Simulation summary

Calculations on a neutral Al-on-Co antisite defect in monoclinic CoAl (space group C2/m, no. 12) (supercell size: 36 atoms, chemical potential limit: Al-rich) with r2SCAN (remark: doubtful: it includes the strain energy of another functional's geometry) yield a formation energy of -0.24 eV. With LDA, we obtain for a neutral Ge vacancy in GeSi3C3Sn (space group Cm) (32-atom cell, from the pure elements) (remark: doubtful: it includes the strain energy of another functional's geometry) a formation energy of 2.08 eV. Calculations on the neutral O self-interstitial in sinoite (Si2N2O) (vs. pure elements, 30 atoms/cell) with PBE+D3 (remark: doubtful: it includes the strain energy of another functional's geometry) yield a formation energy of 1.47 eV. Calculations on a neutral La interstitial in LaB6 (space group Pm-3m) (28-atom cell, B-rich) with MACE-MPA-0 (machine-learned potential) yield a formation energy of 12.97 eV. Calculations on a neutral Ga-on-Sc antisite defect in rhombohedral ScGaAl2O6 (space group R3, no. 146) (vs. pure elements, 40 atoms/cell) with revPBE (remark: doubtful: it includes the strain energy of another functional's geometry) yield a formation energy of 3.93 eV. With PBE, we obtain for the neutral N self-interstitial in trigonal HfZr2N3 (space group P-3m1, no. 164) (vs. pure elements, 24 atoms/cell) a formation energy of 2.93 eV. Calculations on a neutral Te vacancy (site 1 of 4) in Al2Te3 (space group R3) (30-atom cell, Al-rich) with SevenNet-0+D3(BJ) (machine-learned potential) yield a formation energy of 0.94 eV. Calculations on a neutral vacancy on the Cl sublattice (6-fold site) in cubic Li6ZnCl8 (space group Fm-3m, no. 225) (vs. pure elements, 30 atoms/cell) with PBE (remark: doubtful: it includes the strain energy of another functional's geometry) yield a formation energy of 4.65 eV. With LDA, we obtain for a neutral H interstitial in NaFeAs (space group P4/nmm) (24-atom cell, from the pure elements) a formation energy of 0.15 eV. Calculations on a neutral vacancy on the Ge sublattice (8-fold site) in C49 HfGe2 (supercell size: 30 atoms, chemical potential limit: Hf-rich) with PET-OMat-S (machine-learned potential) yield a formation energy of 0.26 eV. Calculations on a neutral vacancy on the W sublattice (site 2 of 2) in hexagonal NbW3Se8 (space group P-6m2, no. 187) (vs. pure elements, 36 atoms/cell) with optB88-vdW (remark: doubtful: it includes the strain energy of another functional's geometry) yield a formation energy of 4.50 eV. With MACE-MPA-0 (machine-learned potential), we obtain for a neutral S vacancy (next to 3 W) in MoWS4 (space group P-6m2) (under -1% of biaxial strain in the (0001) plane, 24-atom cell, from the pure elements) (remark: doubtful: it includes the strain energy of another functional's geometry) a formation energy of 2.71 eV. Calculations on a neutral vacancy on the Cs sublattice in cubic Cs2CuF6 (space group Fm-3m, no. 225) (vs. pure elements, 36 atoms/cell) with SCAN (remark: doubtful: it includes the strain energy of another functional's geometry) yield a formation energy of 7.43 eV. With r2SCAN, we obtain for a neutral Mg-on-Si antisite defect in orthorhombic CaMgSi (space group Pnma, no. 62) (vs. pure elements, 24 atoms/cell) (remark: doubtful: it includes the strain energy of another functional's geometry) a formation energy of 2.69 eV. Calculations on a neutral vacancy on the Se sublattice (site 1 of 3) in trigonal WMoSSe3 (space group P3m1, no. 156) (vs. pure elements, 24 atoms/cell) with rev-vdW-DF2 yield a formation energy of 2.88 eV. With TPSS, we obtain for a neutral vacancy on the N sublattice (site 6 of 6) in monoclinic Sn2Ge3SiN8 (space group Cm, no. 8) (vs. pure elements, 28 atoms/cell) (remark: doubtful: it includes the strain energy of another functional's geometry) a formation energy of 1.62 eV.